DFT results

Formula	Space group	Case	Functional	Remark	Isotropic hyperfine parameter a for ²⁷Al [MHz]	b(²⁷Al) = (A∥ − A_iso)/2 [MHz]
wurtzite AlN	P63mc	Os on Al's site, charge 0, spin 1/2, about Cs symmetry, nucleus: Al with 4 N at 1.88 to 1.91 Å, 3.25 Å from the atom with the most spin	PBEsol on HSE06 geometries	the isotropic part lacks core polarization	12.8	0.76